Simulation summary

orthorhombic Ta$_2$AsP [Imm2] (m/n superlattice, m = 1, n = 1) was studied in DFT-r2SCAN, where its computed band gap equals 0.00 eV.
tetragonal RuNiSrGe$_2$ [I$\bar{4}$m2] was studied in TPSS, where its computed band gap equals 0.00 eV.
CaIrPtSiGe [P21/m] (2 + 2 superlattice) was studied in HSE12s, where its computed band gap equals 0.00 eV.
AuF2 [Immm] was studied in DFT (LDA), where its computed band gap equals 0.00 eV.